First-principles data

Formula & Space group & Functional & Remark & Calculated E_gap [eV] \\
\hline
rhombohedral Ti3AlTbCa3O12 & R3, rhombohedral & B3LYP & 4f levels left out & 4.85 \\
monoclinic AlGaScFeN4 & Cm, monoclinic & r²SCAN & - & 0.19 \\